Computed values

At the r²SCAN level, the (001) surface of Y2NiAl4Ge2 (I4/mmm) (no spin) shows an electron work function of 2.74 eV.
According to r²SCAN+rVV10, NaAgCl₄ (P2₁/c) has a compression modulus of 18 GPa.
According to r²SCAN, Zr₄Pd₂N (Fd3̄m) has a compression modulus of 164 GPa.
At the r²SCAN level, strontium zinc tungstate (110) (I4/m) shows a surface energy γ of 1.13 J/m².
According to PBEsol, Ti4TaN4 (I4/m) has a cell volume per atom of 10.4 Å³/atom.
According to BEEF-vdW, on RPBE's structures, the (301) surface of Pd6CuGa2 (P42/mnm) has an OH adsorption energy (BEEF-vdW) of 0.17 eV, an OOH adsorption energy (BEEF-vdW) of 3.40 eV and a BEEF-vdW adsorption energy difference (OH minus OOH) of -3.23 eV.
At the r²SCAN+rVV10 level, SrAc₅Te₈ (I4̄) (remark: 68% if the elements aren't told apart) shows a largest {hkl} Wulff area fraction of 33 %.
At the DD-r²SCANH with spin-orbit coupling level, CaGaAlSe₄ (Ama2) shows a theoretical band gap E_g of 3.71 eV.
At the r²SCAN+rVV10, with faces that a learned potential relaxed and DFT didn't level, orthorhombic bismuth metasilicate (Cmc2₁) shows a 5 nm particle formation energy from slabs optimized with a machine learning potential rather than DFT of -1.937 eV/atom.
According to r²SCAN+rVV10, ZnIn₂SnSb₄ (Pc) has a formation energy per atom of -0.13 eV/atom.
At the HSE06 level, ordered Cu₂Mg₀.₁₂₅Cd₀.₈₇₅SiS₄ (Cm) shows a formation energy per atom of -0.69 eV/atom.
At the the study of a defect (r²SCAN, against HSE06's band edges, with one trapped carrier's self-interaction removed) level, nickel on the magnesium site (Ni(Mg)) in magnesium boronitride (P4/mmm) shows a defect formation energy at mid-gap under the most favorable growth conditions of 1.24 eV and a ΔH_f of the defect at E_F = E_VBM + E_g/2 on its energetically preferred site, in its most favorable growth limit of 1.24 eV.
According to r²SCAN, Co7Ni (Fm-3m) has a maximum on-site magnetic moment of 1.99 μB, a net magnetization of 1.86 T, an abs(P(E_F)) of 68 % and a min(E_non-FM) − E_FM of 117 meV per magnetic atom.
According to BEEF-vdW against the same structure relaxed again, CsCl-type RuSi (Pm-3m) (compare: structure) has a BEEF-vdW energy relative to the lower-energy structure reported in its trial of -1 meV/atom.
At the r²SCAN level, tetragonal silicon(IV) sulfide (I4̄2d) shows an elastic shear modulus of 22 GPa and an elastic modulus of 53 GPa.
At the r²SCAN level, LiSc3Te4 (I4/mmm) shows a net magnetization of 0.00 Bohr magnetons per atom.
At the r²SCAN level, YCuOSe (P4/nmm) shows a crystal density of 6.27 g/cc, an energy relative to competing phases of 13 meV/atom and an energy of cohesion of 5.53 eV/atom.
According to HSE06, BaSr3O4 (Pm-3m) has a theoretical band gap E_g of 3.93 eV.
According to HSEsol, K₈Ag₈Bi₇GaCl₄₀ (P1̄) (spin polarization neglected) has a theoretical band gap E_g of 3.62 eV.
According to r²SCANh, PbZn₁₅Ta₈N₂₄ (P1) has a formation energy per atom of -0.65 eV/atom.
According to r²SCAN+rVV10, ordered BeTe₀.₆Se₀.₄ (I4̄m2) has a compression modulus of 68 GPa.
According to r²SCAN+rVV10, magnesium carbodiimide (310) (I4̄2d) has a surface energy γ of 0.77 J/m².
According to r²SCAN+rVV10, TiSeBr (101̄) (P2₁/m) has an electron work function of 5.00 eV.
At the r²SCAN level, interstitial O in Hf2Al3C4 (P63/mmc) shows an excess volume of the cell with one added O atom over the pristine cell of 8.6 Å^3 and an O-induced change in net cell magnetic moment (one atom added) of 0.00 μB.